Simulation summary

Mg2RuGa3 [R-3m], neutral Mg vacancy, 24-atom cell by DFT-r2SCAN -> average DOS within approximately ±0.4 eV of the Fermi level 0.393 states/eV per atom
YIrSi [#62] by DFT-HSE06 -> average DOS within approximately ±0.4 eV of the Fermi level 0.261 states/eV per atom
Ca5InGa2 [#140], zinc dopant on a gallium site (ZnGa), 12.5% Zn substitution by DFT-PBEsol -> average DOS within approximately ±0.4 eV of the Fermi level 0.865 states/eV per atom
Sc2InHf2N5 [#12], neutral interstitial oxygen (O_i), calculated in a cell of 30 atoms by DFT (LDA) -> average DOS within approximately ±0.4 eV of the Fermi level 0.192 states/eV per atom
In3Ga2PSb4 [#160], bismuth dopant on an antimony site (BiSb) (site 2 of 4), on 1 of 16 sublattice sites by N12 -> average DOS within approximately ±0.4 eV of the Fermi level 0.104 states/eV per atom
Ti6Ga2P [#189], hafnium dopant on a titanium site (HfTi) (12-fold site), on 1 of 18 sublattice sites by MS-B86bl -> average DOS within approximately ±0.4 eV of the Fermi level 0.906 states/eV per atom
rock-salt tantalum(IV) carbide [#225], bismuth dopant on a tantalum site (BiTa), on 1 of 27 sublattice sites by DFT-r2SCAN -> average DOS within approximately ±0.4 eV of the Fermi level 0.260 states/eV per atom
Sn2Si6C5Ge3 [#6] by r2SCAN+SOC -> average DOS within approximately ±0.4 eV of the Fermi level 0.152 states/eV per atom
Pt5Cu7 [#12] by HISS -> average DOS within approximately ±0.4 eV of the Fermi level 0.313 states/eV per atom
TiTaRu4Al2 [P4/mmm], neutral Al vacancy (site 2 of 2), 32-atom cell by SOGGA -> average DOS within approximately ±0.4 eV of the Fermi level 0.727 states/eV per atom
Ti5NbC2 [#6] by DFT-r2SCAN -> average DOS within approximately ±0.4 eV of the Fermi level 0.747 states/eV per atom, ΔE_mix vs. Pmmn Nb3C and Pmmn Ti3C 3.235 meV per atom
SrLa3Zn2 [#123], copper dopant on a zinc site (CuZn), on 1 of 8 sublattice sites by DFT-PBEsol -> average DOS within approximately ±0.4 eV of the Fermi level 1.183 states/eV per atom, spin polarization near the Fermi level 0.90 %, maximum local spin moment 0.041 Bohr magnetons
Sc5Pt4Sn [#123] by OFR2 -> average DOS within approximately ±0.4 eV of the Fermi level 0.638 states/eV per atom
Sc2RhGa8 [Cmmm] by DFT-r2SCAN -> average DOS within approximately ±0.4 eV of the Fermi level 0.303 states/eV per atom
ScHfN2 [#194], neutral nitrogen vacancy (VN), calculated in a cell of 32 atoms by vdW-DF -> average DOS within approximately ±0.4 eV of the Fermi level 0.295 states/eV per atom
TiV2SnO [#63] by DFT-r2SCAN -> average DOS within approximately ±0.4 eV of the Fermi level 0.630 states/eV per atom
ZrPt6Sn [#123] by DFT-HSE06 -> average DOS within approximately ±0.4 eV of the Fermi level 0.223 states/eV per atom
Ag2HgGeS2Te2 [#42], bromine dopant on a tellurium site (BrTe), on 1 of 8 sublattice sites by DFT-r2SCAN -> average DOS within approximately ±0.4 eV of the Fermi level 0.160 states/eV per atom
Sc5Pd4Si6 [C2/m], W substituting for Sc (12-fold site), 1 in 10 by r2SCAN+D3(BJ) -> average DOS within approximately ±0.4 eV of the Fermi level 0.373 states/eV per atom
YbAgBi [P63mc], Pb substituting for Bi, 1 in 12 by MS-PBEl (remark: doubtful) -> average DOS within approximately ±0.4 eV of the Fermi level 0.116 states/eV per atom
SrLaAuIn [#216] by WC -> average DOS within approximately ±0.4 eV of the Fermi level 0.678 states/eV per atom
Sc5Si3 [P63/mcm] by DFT-r2SCAN -> average DOS within approximately ±0.4 eV of the Fermi level 0.598 states/eV per atom
Zr6MnPb2 [P-62m] by DFT-HSE06 -> average DOS within approximately ±0.4 eV of the Fermi level 0.735 states/eV per atom, max. Γ phonon freq. (computed cell) 202.8 cm-1
Ca2InGaN2 [#99] by rev-vdW-DF2 -> average DOS within approximately ±0.4 eV of the Fermi level 0.104 states/eV per atom